revPBE+D3 predicts that Si2N2O in Cmc21 (at 5 GPa) has an effective mass of electrons of 0.63 m₀.